Simulation summary

- CuAu-type copper indium sulfide, Ge on the In site, 1 in 8: r2SCAN meta-GGA cell length a 3.928 angstrom, c-axis lattice parameter 5.477 angstrom, average distance from the impurity site to the 4 nearest atoms 2.450 angstrom, relative change in volume per atom -0.406 %
- InAsS$_3$, 2D sheet: r2SCAN meta-GGA cell length a 3.694 angstrom, length of lattice vector b 6.367 angstrom, z$_{max}$ − z$_{min}$ of the atomic positions 6.362 angstrom